hexagonal cadmium(II) sulfide
functional: GGA-PBEsol
remark: doubtful
direction-averaged optical dielectric constant: 6.276
long-wavelength refractive index n∞ averaged over polarisation directions: 2.505
lab value: electronic permittivity 5.23, refractive index 2.32

Sc3Al2InN6 [C2/m]
functional: GGA-PBEsol
remark: doubtful
direction-averaged optical dielectric constant: 9.302

Zn4SnSiO8 [F-43m]
functional: GGA-PBE
remark: doubtful
direction-averaged optical dielectric constant: 4.603
long-wavelength refractive index n∞ averaged over polarisation directions: 2.145

HfO2 [P42/nmc]
functional: GGA-PBE
direction-averaged optical dielectric constant: 4.936
long-wavelength refractive index n∞ averaged over polarisation directions: 2.222
birefringence (ne − no): -0.095
lab value: HfO2 (phase not stated): electronic permittivity 4 (from refractive index squared), refractive index 2.122 (at 589 nm)

HgSe4SiZn [I-4]
functional: GGA-PBE
remark: doubtful
direction-averaged optical dielectric constant: 7.787

ordered W0.5Mo0.5Se2 [Pmma]
functional: PBE+D3(BJ)
remark: doubtful
direction-averaged optical dielectric constant: 13.71
long-wavelength refractive index n∞ averaged over polarisation directions: 3.703

β-gallium(III) nitride
functional: GGA-PBEsol
direction-averaged optical dielectric constant: 6.195
long-wavelength refractive index n∞ averaged over polarisation directions: 2.489
birefringence (ne − no): 0.000
lab value: electronic permittivity 5.3 (zincblende, 300 K), refractive index 2.5 (zincblende, at 413 nm)

ordered Sn0.75Si0.25C [P-43m], +1.6% (001) biaxial strain
functional: GGA-PBEsol
direction-averaged optical dielectric constant: 9.129
long-wavelength refractive index n∞ averaged over polarisation directions: 3.021

HgGa2S4 (mercury gallium sulfide) [I-4], cell parameters taken from HgGa2Se4
functional: GGA-PBE
remark: doubtful
direction-averaged optical dielectric constant: 6.712
long-wavelength refractive index n∞ averaged over polarisation directions: 2.591

ordered Ga0.25Al0.75As [Amm2], [100] axis strained uniaxially by -3%
functional: GGA-PBEsol
remark: doubtful: the k-mesh, or the interpolation on it, may be too coarse
direction-averaged optical dielectric constant: 10.41

WZ aluminium arsenide, under biaxial strain of +3% in the (0001) plane, other dimensions fixed
functional: GGA-PBE
remark: doubtful
direction-averaged optical dielectric constant: 9.934
long-wavelength refractive index n∞ averaged over polarisation directions: 3.152
lab value: unstrained AlAs (F-43m): electronic permittivity 8.16 (300 K); unstrained AlAs (zincblende, F-43m): refractive index 3.2 (298 K)

Li3OCl [Pm-3m], +2.25% biaxial strain in the (111) plane
functional: LDA
direction-averaged optical dielectric constant: 3.225